Crystal	Symmetry	System	Functional	Remark	Result
Ru	P6_3/mmc	under a constant hydrostatic pressure of 4 GPa, in tension along [2-1-10], other stresses relaxed, stress and strain counted from the hydrostatic state	r2SCAN meta-GGA	not checked against measurements	theoretical tensile strength, taken at the first true-stress peak 32.4 GPa; engineering strain corresponding to the ideal tensile strength 12.5 %
InP	F-43m	under a constant hydrostatic tension of 2 GPa, in tension along [111], other stresses relaxed, stress and strain counted from the hydrostatic state	r2SCAN meta-GGA	not checked against measurements	theoretical tensile strength, taken at the first true-stress peak 10.1 GPa; engineering strain corresponding to the ideal tensile strength 15 %
Rh	Fm-3m	under a constant hydrostatic tension of 2 GPa, in tension along [111], other stresses relaxed, stress and strain counted from the hydrostatic state	RPBE	not checked against measurements; in r2SCAN an instability sets in before the peak	theoretical tensile strength, taken at the first true-stress peak 32.6 GPa; engineering strain corresponding to the ideal tensile strength 20 %
GaAs	F-43m	under a constant hydrostatic tension of 2 GPa, in tension along [100], other stresses relaxed, stress and strain counted from the hydrostatic state	DFT (PBEsol)	not checked against measurements	theoretical tensile strength, taken at the first true-stress peak 16.6 GPa; engineering strain corresponding to the ideal tensile strength 30 %
Σ9 (114)[1-10] symmetric tilt grain boundary in bcc Mo	-	pulled along its normal at 0 K with the lateral lattice held, 36-site bicrystal 4.5 Å across at its narrowest with boundaries 14 Å apart, 450 eV cutoff	RPBE	not checked against measurements; usually a few % past an instability	theoretical tensile strength (peak normal stress) 24.8 GPa
MoP	P-6m2	WC-type structure, in tension along [10-10], other stresses relaxed	RPBE	the same calculation in r2SCAN missed its lab check	theoretical tensile strength, taken at the first true-stress peak 28.5 GPa
GaN	P6_3mc	wurtzite structure, under a constant hydrostatic tension of 2 GPa, in tension along [0001], other stresses relaxed, stress and strain counted from the hydrostatic state	HSE06 on r2SCAN geometries	not checked against measurements	theoretical tensile strength (estimated at the strain of the r2SCAN stress peak) 32.4 GPa
Σ7 (321)[-111] symmetric tilt grain boundary in bcc W	-	pulled along its normal at 0 K with the lateral lattice held, 60-site bicrystal 5.5 Å across at its narrowest with boundaries 13 Å apart, 520 eV cutoff	r2SCAN meta-GGA	not checked against measurements; usually a few % past an instability	theoretical tensile strength (peak normal stress) 32.9 GPa
LiNbO3	R3c	LiNbO3-type structure, in tension along [0001], other stresses relaxed	DFT (PBEsol)	the same calculation in r2SCAN missed its lab check; in r2SCAN an instability sets in before the peak	theoretical tensile strength, taken at the first true-stress peak 25.8 GPa
MoSi2	I4/mmm	C11b structure, under a constant hydrostatic pressure of 8 GPa, in tension along [100], other stresses relaxed, stress and strain counted from the hydrostatic state	RPBE	not checked against measurements; in r2SCAN an instability sets in before the peak	theoretical tensile strength, taken at the first true-stress peak 38.0 GPa; engineering strain corresponding to the ideal tensile strength 15 %
(101)[010] symmetric tilt grain boundary in C11b WSi2	-	pulled along its normal at 0 K with the lateral lattice held, 24-site bicrystal 3.2 Å across at its narrowest with boundaries 12 Å apart, 450 eV cutoff	DFT (PBEsol)	not checked against measurements; usually a few % past an instability	theoretical tensile strength (peak normal stress) 38.4 GPa
C	Fd-3m	in tension along [211], other stresses relaxed	DFT (PBEsol)	the same calculation in r2SCAN missed its lab check	theoretical tensile strength, taken at the first true-stress peak 95.7 GPa
NbN	Fm-3m	in tension along [111], other stresses relaxed	r2SCAN meta-GGA	this method missed its lab check; in r2SCAN the structure is unstable, or nearly so, even before it's strained; another distortion may set in much earlier; earlier instabilities weren't tested	theoretical tensile strength, taken at the first true-stress peak 101.4 GPa; normalised ideal strength σid/E 0.551
Cu	Fm-3m	under a constant hydrostatic tension of 2 GPa, in tension along [100], other stresses relaxed, stress and strain counted from the hydrostatic state	RPBE	not checked against measurements; in r2SCAN an instability sets in before the peak	theoretical tensile strength, taken at the first true-stress peak 19.6 GPa; engineering strain corresponding to the ideal tensile strength 35 %
TaN	Fm-3m	in tension along [110], other stresses relaxed	RPBE	the same calculation in r2SCAN missed its lab check; in r2SCAN the structure is unstable, or nearly so, even before it's strained; earlier instabilities weren't tested	theoretical tensile strength, taken at the first true-stress peak 9.96 GPa
AlN	P6_3mc	wurtzite structure, in tension along [2-1-13], other stresses relaxed	DFT (PBEsol)	the same calculation in r2SCAN missed its lab check	theoretical tensile strength, taken at the first true-stress peak 41.8 GPa
SiC	P63mc	4H polytype, in tension along [0001], other stresses relaxed	RPBE	the same calculation in r2SCAN missed its lab check	theoretical tensile strength, taken at the first true-stress peak 43.0 GPa